DFT results

| Compound | System | Method | Remark | Deformation energy of the surface [eV] | Adsorbate deformation energy [eV] | Interaction term of the adsorption energy, with adsorbate and surface in their deformed geometries [eV] | Adsorption energy contribution from nonlocal vdW correlation [eV] |
|---|---|---|---|---|---|---|---|
| GaEt3 adsorbed on amorphous HfO2 with 6.7 F per nm² | not dissociated, surface concentration 0.84E14 cm-2 | r²SCAN+rVV10 | one small patch, and a learned potential made the glass; the surface is metastable, as it has a lower form | 0.29 | 0.46 | -2.22 | -0.71 |
| hexafluoroacetylacetone (enol) adsorbed on bare bixbyite In2O3(111) | not dissociated, surface concentration 0.56E14 cm-2 | r²SCAN+rVV10 | - | 1.24 | 2.29 | -5.94 | -0.64 |